Calculations on a Si atom occupying a Sb lattice site (next to 3 Al and 1 Ga) in Ga6AlAs5Sb2 [P1, triclinic] (1 in 6) with DFT-PBEsol (remark: doubtful) yield a substitution energy E_sub of 0.5 eV.

Calculations on a neutral Br vacancy in K4H2ClBr [P2/m] (32-atom cell) with DFT (LDA) (remark: doubtful) yield a total magnetic moment per cell of 0.000 Bohr magnetons and a largest on-site spin moment of 0.000 Bohr magnetons.

With PET-OMat-S (machine-learned potential), we obtain for CrRu5Si4 [P4/mmm, tetragonal] (remark: not the ground state) a volume per atom of 13 Å3/atom.

With DFT-HSE06, we obtain for a Si atom occupying a C lattice site (next to 2 Ta and 4 Ti) in Ti5Ta3C4 [Cm, monoclinic] (1 in 8) an electronic density of states near the Fermi level (within about 0.4 eV) of 0.444 states/eV per atom.

Calculations on an Ir atom occupying a Ti lattice site in LiNbO3-type magnesium titanate [R3c, rhombohedral] (7.14% Ir) with DFT-PBEsol (remark: doubtful) yield a computed widest band gap in the vicinity of the Fermi level of 1.508 eV. In the lab, undoped MgTiO3 (R-3) shows a band gap of 3.7 eV (298 K).

With DFT-r2SCAN, we obtain for a neutral Cd monovacancy (site 5 of 5) in Cd5ZnSe4Te2 [Cm, monoclinic] (36-atom cell) a mean radial shift ⟨Δr⟩ of the defect's first neighbours (negative if inward) of -0.175 Å and a greatest distance moved by any host atom of 0.245 Å.

Calculations on ReO3-type calcium hexafluorozirconate (110) (12.0 Å film) with DFT-PBEsol yield a valence band maximum below the vacuum level of 8.8 eV.

With r2SCAN+D3(BJ), we obtain for Bi5SbTe8S [Cm] a theoretical density of 7.268 g/cm3, a mean nearest-neighbor separation of 3.005 Å, a length of lattice vector a of 22.53 Å, a length of lattice vector b of 4.331 Å, a c-axis length of 10.69 Å and a β (conventional cell) of 103.4 degrees.

With DFT-HSE06, we obtain for a neutral Ba monovacancy (14-fold site) in Ba9Ge4O [C2/m, monoclinic] (28-atom cell) a computed widest band gap in the vicinity of the Fermi level of 0.559 eV and a computed energy gap between occupied and unoccupied states of 0.000 eV.

Calculations on the (100) surface of LaPtInGa2 [P4/nmm] (6.6 Å film) with HISS+SOC yield a vacuum work function of 4.1 eV.

With HISS+SOC, we obtain for InGa4NAs4 (010) [Cm, monoclinic] (5.9 Å film) a computed Eg (direct) of 1.660 eV.

Calculations on Ge substituting for Pt in 1T-PtSe2 [P-3m1] (1 in 9) with r2SCAN+D3(BJ) yield a length of lattice vector a of 3.699 Å, a c-axis length of 5.479 Å, a doped-site bond distance d_avg, averaged over the 6 nearest neighbours of 2.549 Å and a per-atom volume change ΔV/V0 of 2.400 %.